Within DFT-r2SCAN, orthorhombic Al₂ZnNaN₃ (space group Pnc2, No. 30) is found to have an energy of formation of -0.96 eV per atom. rhombohedral ZrLuO₃F (space group R3m, No. 160) was studied in DFT-r2SCAN, where its energy of formation equals -3.86 eV per atom. Experimentally, AlTa (phase not stated) has a formation enthalpy of -19.2 kcal/mol (298 K). cubic AlTa (space group Fd3̄m, No. 227) was studied in r²SCAN+rVV10, where its energy of formation equals 0.02 eV per atom. triclinic MoCoSrN₃ (space group P1̄, No. 2) was studied in r²SCAN+rVV10, where its energy of formation equals -0.61 eV per atom. orthorhombic NpTl₂O₆ (space group Pbcn, No. 60) was studied in DFT-r2SCAN, where its energy of formation equals -1.70 eV per atom. Within DFT-r2SCAN, Fe3CoSi4 (space group R3) is found to have an energy of formation of -0.34 eV per atom. Within r²SCAN+rVV10, orthorhombic LaCu₃O₅C (space group Pcca, No. 54) is found to have an energy of formation of -1.64 eV per atom. tetragonal Ir₂CoFe (space group I4̄m2, No. 119) was studied in DFT-r2SCAN, where its energy of formation equals -0.02 eV per atom.